{"formula": "amorphous InGaZnO_x (In/Ga/Zn molar ratio 1/1/2)", "case": "O atom (neighbours Zn at 1.87 Å (which has 3 O), Zn at 1.97 Å (4 O), In at 2.05 Å (6 O); 4.19 Å from the defect) at an O vacancy holding one H (charge 0; as H on metal; the missing O was bonded to 1 Ga and 2 Zn; nearest metals Ga at 1.8 Å, Zn at 2.1 Å, Zn at 2.7 Å, Zn at 2.8 Å and Zn at 3.7 Å)", "xc": "HSE06 on r2SCAN geometries", "remark": "not checked against measurements; a learned potential made the glass; it may ionize in a larger cell; this form is never the stable one in HSE06", "Fermi contact coupling A_iso of ¹⁷O [MHz]": -62.1, "principal ¹⁷O hyperfine coupling constant of smallest magnitude [MHz]": -50.7, "intermediate-magnitude principal value of the ¹⁷O hyperfine tensor [MHz]": -51.4, "principal value of A(¹⁷O) with the largest magnitude [MHz]": -84.2}
{"formula": "Si (silicon)", "case": "N_i, global-minimum configuration found for each charge state", "xc": "DD-r2SCAN", "lowest principal value of the force dipole tensor at defect charge q = +1, Fermi level at the top of the valence band (positive when it dilates the crystal) [eV]": -8.4, "median eigenvalue of Pij for q = +1 and EF = Ev (positive = lattice expansion) [eV]": 6.0, "largest principal value of the elastic dipole tensor in charge state +1 with the Fermi level at the VBM (positive for lattice expansion) [eV]": 13.8}
{"formula": "an extra Al atom in amorphous W50Si20N30", "case": "relaxed from the largest voids, mean over sites", "xc": "PBEsol on r2SCAN geometries", "remark": "the same calculation in r2SCAN missed its lab check; a learned potential made the glass; the glass settled further at some sites; single hops understate the barrier to diffusion", "lowest single-hop migration barrier [eV]": 1.30, "solution energy at the transition state of the lowest-barrier hop (bulk Al reference) [eV]": 0.99}
{"formula": "amorphous InGaZnO_x (In/Ga/Zn molar ratio 2/1/2)", "case": "In atom (neighbours O at 2.08, 2.13, 2.19, 2.26, 2.28 and 2.29 Å; nearest metal Ga at 3.00 Å; 3.1 Å from the defect) at interstitial H (charge +1; as a hydroxyl; nearest metals Ga at 2.3 Å, Ga at 2.3 Å, Zn at 2.7 Å, In at 2.8 Å and Zn at 3.0 Å)", "xc": "HSE06 on r2SCAN geometries", "remark": "such values missed their lab check, which had only other elements; a learned potential made the glass", "¹¹⁵In NQCC (C_Q) [MHz]": 191, "quadrupolar asymmetry": 0.57}
{"formula": "monoclinic HfO2", "sg": "P21/c", "case": "interstitial Au, charge 0, spin 1/2, about C1 symmetry, nucleus: Au with 3 O at 2.17 to 2.35 Å and 4 Hf at 2.59 to 2.81 Å, part of the defect and with the most spin", "xc": "PBEsol on HSE06 geometries", "remark": "transition-metal guests' couplings missed their lab check; this charge is never the stable one", "isotropic part of the ¹⁹⁷Au hyperfine tensor [MHz]": 1496, "b(¹⁹⁷Au) (A∥ = A_iso + 2b) [MHz]": 3.14}
{"formula": "gas-phase reaction Si(iBu)(OMe)3 → SiH(OMe)3 + Me2C=CH2", "xc": "ωB97M-V//PBE0-D3(BJ)", "remark": "not checked against measurements", "reaction enthalpy ΔHr at T = 298 K [kJ mol⁻¹]": 119.7, "ΔGr at 298 K and 1 bar [kJ mol⁻¹]": 64, "ΔGr at 500 K and 1 bar [kJ mol⁻¹]": 25, "ΔGr at 700 K and 1 bar [kJ mol⁻¹]": -14}
{"formula": "free pair of neutral molybdenum and tin atoms", "case": "best candidate found for the electronic ground state", "xc": "scalar-relativistic r2SCAN", "HOMO eigenvalue at an interatomic distance of 0.8 Å [eV]": -4.57, "HOMO eigenvalue at an interatomic distance of 0.9 Å [eV]": -4.63, "HOMO eigenvalue at an interatomic distance of 1 Å [eV]": -4.65, "HOMO eigenvalue at an interatomic distance of 1.1 Å [eV]": -4.73, "HOMO eigenvalue at an interatomic distance of 1.2 Å [eV]": -4.44, "HOMO eigenvalue at an interatomic distance of 1.3 Å [eV]": -3.68}
{"formula": "HfN (hafnium nitride)", "sg": "Fm-3m", "case": "coherent twin boundary through the cations on (111)", "xc": "DFT-r2SCAN", "remark": "not checked against measurements", "planar fault energy [mJ/m²]": -98.4}
{"formula": "the gas-phase dissociation ZrCl3(NHMe)⁺ → ZrCl2(NHMe)⁺ + Cl", "xc": "ωB97M-V//ωB97X-D3(BJ)", "remark": "not checked against measurements", "energy of dissociation at 0 K [eV]": 2.92}
{"formula": "Mo(110) with adsorbed Mo(C2H5)Cl3", "xc": "r2SCAN+rVV10//rev-vdW-DF2", "remark": "the same calculation in rev-vdW-DF2 missed its lab check; a bond is so stretched that an adsorbate may be little more than its pieces", "ΔEf [Mo(s), CH4(g), HCl(g), H2(g) reference] [eV]": -3.97}
{"formula": "an extra Cu atom in amorphous MgSiO3", "case": "charge +1, Fermi level at mid-gap, mean over cells' lowest sites", "xc": "PBEsol on r2SCAN geometries", "remark": "not checked against measurements; a learned potential made the glass; the glass settled further in some cells", "insertion energy relative to bulk Cu [eV]": 0.89, "solution energy relative to an isolated Cu atom [eV]": -3.18}
{"formula": "β-silicon carbide", "case": "Y_Si", "xc": "DFT-r2SCAN", "remark": "the spin is unsure; this charge state isn't settled", "on-site magnetic moment of Y in the +1 charge state, integrated over the PAW sphere [μB]": 0.40}
{"formula": "hydroxylated α-Al2O3(0001) (15.3 bridging OH/nm²)", "case": "surface O atom (bonded to H and Al, and to Al of the adsorbate; donating 2 H bonds to O; 0.2 Å above the adsorbate-free surface's top heavy atom) beside intact adsorbed AlMeCl2, adsorbed at a surface density of 0.73 × 10¹⁴ per cm²", "xc": "r2SCAN on r2SCAN+rVV10 geometries", "Bader atomic charge q(O) in the electronic ground state [e]": -1.56, "final-state partial charge on O from Bader analysis, including the charge of the core hole [e]": -0.95}
{"formula": "seventh transition state in the aqueous cleavage of the Si-N bond of Si(NH2)3-NHSi(OH)3 (a cluster model of silicon nitride) by water (helped by H3PO4)", "case": "3 further explicit waters, etchant at 1 mol/L, associative path; at this point: H transfer", "xc": "ωB97M-V/SMD//B3LYP-D4", "Si-N WBO (bond to leaving group)": 0.79, "IAO partial charge of the central Si [e]": 1.76, "leaving-nitrogen IAO charge [e]": -1.20}
{"formula": "dissociative electron attachment to gas-phase CH2=CF forming C2HF⁻ + H", "case": "parent molecule: 1-fluorovinyl radical", "xc": "r2SCAN-D4//ωB97X-D3(BJ)", "remark": "not checked against measurements", "0 K thermochemical threshold energy [eV]": 2.47}
{"formula": "a-Ta2O5 with an OH site density of 4.7 sites/nm²", "case": "tricarbonyl(trimethylenemethane)ruthenium adsorbed on a full inhibitor layer of butanethiol (bound by BuSH + OH* → C4H9S* + H2O; 3.1 per nm²), A = 1.27 nm² per cell", "xc": "optB88-vdW//r2SCAN+rVV10", "remark": "not checked against measurements; one patch of a glass that a learned potential made; the slab has a lower form", "E_ads of the molecule (negative = bound) [eV]": -0.85}
{"formula": "a-SiO2 with an OH site density of 4.1 sites/nm²", "case": "reaction O-H* + Ru(EtCp)(dmpd) → O-Ru(EtCp)* + Hdmpd (Ru(EtCp)(dmpd) = (2,4-dimethylpentadienyl)(ethylcyclopentadienyl)ruthenium) at a full inhibitor layer of acetic acid (bound by AcOH + OH* → C2H3O2* + H2O; 3.4 per nm²), lateral cell area 1.45 nm², under 10 Pa of gas", "xc": "transition-state theory on HSE06-D3(BJ)//r2SCAN+rVV10", "remark": "not checked against measurements; crowded by its periodic images; from a constrained structure, not a true saddle; one patch of a glass that a learned potential made; the slab has a lower form; with estimated vibrations", "log10(r_net / s⁻¹) per site at 150 °C, competing reactions neglected": -15.5, "log10(r_net / s⁻¹) per site at 250 °C, competing reactions neglected": -12.8, "log10(r_net / s⁻¹) per site at 350 °C, competing reactions neglected": -11.0}
{"formula": "rutile SnO2(110), hydroxylated with 4.7 terminal OH/nm² and 4.7 bridging OH/nm²", "case": "reaction O-H* + MoO2Cl2 → O-MoO2Cl* + HCl (first ligand exchange), A = 1.29 nm² per surface cell", "xc": "rev-vdW-DF2//r2SCAN+rVV10", "remark": "r2SCAN+rVV10 missed its lab check on barriers; sensitive to the slab's thickness", "Ea from the adsorbed state [eV]": 0.64, "energy of the transition state above the separated reactants [eV]": -0.05, "backward barrier from the adsorbed products [eV]": 0.10, "overall reaction barrier, maximum energy rise from any state to a subsequent state, including product desorption [eV]": 0.64}
{"formula": "InGaZnO4 (amorphous, 6.9 surface OH per nm²)", "case": "Zr atom (in Cl2HOZr; bonded to O and 2 Cl, and to 2 O of the surface) of the adsorbed product of the step O-ZrCl3* + H2O → O-ZrCl2(OH)* + HCl (earlier: ZrCl4 binds at O-H and loses Cl as HCl), adsorbed at a surface density of 0.86 × 10¹⁴ per cm²", "xc": "PBEsol ΔSCF on r2SCAN+rVV10 geometries", "remark": "not checked against measurements; one small patch, and a learned potential made the glass; the surface is metastable, as it has a lower form; the product may have lower forms; less sure for a transition metal in a compound", "Zr 3d5/2 XPS peak shift in binding energy, referenced to Zr with 4 bonded Cl neighbours in ZrCl4 vapour [eV]": -3.05}
{"formula": "Ta in place of one Ti atom 1.3 Å below the Al-terminated Al3Ti(110) surface", "xc": "RPBE on rescaled rev-vdW-DF2 geometries", "remark": "the same calculation in rev-vdW-DF2 missed its lab check on pure metals", "E_sub (Ta replacing Ti, solid Ta and Ti as references) [eV]": 0.16, "energy of the impurity at this site relative to the same kind of site 4.0 Å deep (negative means more stable here) [eV]": -0.06}
{"formula": "reaction Ru(EtCp)* + O* → Ru(cyclo[C(CH2CH2)CHCHCHCH])* + OH* on Ru(10-11)", "xc": "optB88-vdW//rev-vdW-DF2", "remark": "the same calculation in rev-vdW-DF2 missed its lab check", "activation barrier with respect to the separately adsorbed reactants [eV]": 1.62}
{"formula": "Nb(110) with 0.8×10¹⁴ cm⁻² F adsorbed on the terrace", "case": "etch step *NbOF + *F → NbOF2(g) (the Nb is an adatom, and takes F from the terrace), surface area of 1.23 nm² per cell", "xc": "rev-vdW-DF2//r2SCAN+rVV10", "remark": "not checked against measurements; a higher saddle may lie on the way", "Ea [eV]": 0.61, "backward barrier from the adsorbed product state [eV]": 0.09}
{"formula": "aqueous cleavage of the Ti-N bond of Ti(NH2)3-NHTi(NH2)3 (a cluster model of a nitrogen-rich nitride of Ti) by H3PO4", "case": "explicit solvation by 3 further H2O, 1 mol dm⁻³ etchant, mechanism in which the metal first coordinates the new ligand", "xc": "ωB97M-V/SMD//B3LYP-D4", "remark": "this method missed its lab check; in ωB97M-V/SMD it lies below a neighboring minimum, so is no barrier from that side; includes the metal's uptake of water; the metal may hold too few waters; forms with a further bridge, which can be much lower, were left out", "ΔG‡(TS1) vs. separated reactants (Ti–O formation, 25 °C) [kJ mol⁻¹]": -378.2}
{"formula": "gaseous LaCl2I", "case": "name: dichloroiodolanthanum", "xc": "r2SCAN-D4//ωB97X-D3(BJ)", "remark": "not checked against measurements", "adiabatic IP [eV]": 8.94, "adiabatic electron affinity Eea [eV]": 1.69}